DFT results

PBEsol ΔSCF on r²SCAN+rVV10 geometries run on bare (010) surface of NiSi (space group Pnma, b < a and b < c), N atom (bonded to 2 C and Zr; one of 2 alike) of intact adsorbed Zr(NMe2)4, coverage 0.44 × 10¹⁴ cm⁻² (remark: its lab check passed, but had no case like this; the thin slab distorts; the surface is metastable, as it has a lower form; partly dissociated, with a bond stretched by over 18%) finished: binding energy of the N 1s photoemission line (zero at the Fermi level, calibrated using one measured line) = 398.16 eV
r²SCAN+rVV10 run on one S atom on free-standing monolayer h-BN with a four-atom hole (one N and its three neighbours) whose 6 rim atoms each carry one H, at its deepest site finished: calculated electronic bandgap at the Gamma point (periodic sheet, 74 atoms) = 3.65 eV
DFT (PBEsol) run on CoAl (Pm-3m), O atoms dispersed at random in the lattice interstices, 11.8 for every 100 sites of the host lattice, starting from ferromagnetic order (remark: the interstitials may not be on their most stable site; not fully relaxed) finished: ρ = 6.01 g cm⁻³, relative volume difference from the pristine crystal with the same number of sites (uncertain by 0.5 percentage points or more) = 10.5 %
hybrid DFT (HSE06) run on zinc-blende SiC, complex formed by P replacing Si and interstitial H (P_Si–H_i), 3C host, spin-1/2 center in the +1 charge state, symmetry close to C_3v (remark: this charge is never the stable one) finished: total carbon spin population = 0.30 electrons, total hydrogen spin population = 0.04 electrons, total phosphorus spin population = 0.38 electrons, total silicon spin population = 0.28 electrons